We ran DFT (PBEsol) on the (0001) surface of CdO (P63/mmc) (4.7 Å film) and found that its E_surf is 0.6 J/m^2. Experimentally, CdO (Fm-3m) has a mean surface energy of 0.5 J/m² (rough surface enthalpy from heat of dissolution of powder, heat of solution calorimetry).
When a (100)-oriented surface of Ga3InN4 (I-42m) (9.3 Å film) is calculated with r2SCAN meta-GGA, the E_surf is 2.3 J/m^2.
When the (001) surface of Cs2HgBr (Cmcm) (10.3 Å film) is calculated with DFT (PBEsol), the E_surf is 0.2 J/m^2.
When the (101) surface of AuAgIn4 (P4/mmm) (11.3 Å film) is calculated with HSE06 hybrid DFT (remark: doubtful: it includes the strain energy of another functional's geometry), the E_surf is 0.6 J/m^2.
We ran PBEsol+SOC on the (0001) surface of Co3Pd (P63/mmc) (8.2 Å film) (remark: doubtful: it includes the strain energy of another functional's geometry) and found that its E_surf is 2.3 J/m^2.
When a (010)-oriented surface of Pd3Pt4 (Immm) (5.9 Å film) is calculated with HISS (remark: doubtful: it includes the strain energy of another functional's geometry), the E_surf is 1.9 J/m^2.
When a (10-10)-oriented surface of Ga3PdRh2Sc3 (P-62m) (18.6 Å film) is calculated with r2SCAN meta-GGA, the E_surf is 1.8 J/m^2.
We ran AM05 on the (100) surface of Sr4BiTe2Br (I4/mmm) (16.4 Å film) (remark: doubtful: it includes the strain energy of another functional's geometry) and found that its E_surf is 0.3 J/m^2.
When a (110)-oriented surface of MoW2Ta (F-43m) (11.2 Å film) is calculated with HSE06 hybrid DFT (remark: doubtful: it includes the strain energy of another functional's geometry), the E_surf is 3.5 J/m^2.
When the (100) surface of InAu3Sn (Pmmn) (3.7 Å film) is calculated with MS1 (remark: doubtful: it includes the strain energy of another functional's geometry), the E_surf is 0.6 J/m^2.
When a (001)-oriented surface of Co2Sc5 (C2/c) (6.3 Å film) is calculated with r2SCAN+rVV10 (remark: doubtful: it includes the strain energy of another functional's geometry), the E_surf is 1.6 J/m^2.
When a (110)-oriented surface of WTaGe2Si2 (P4/mmm) (11.6 Å film) is calculated with HSE12s+SOC (remark: doubtful: it includes the strain energy of another functional's geometry), the E_surf is 2.2 J/m^2.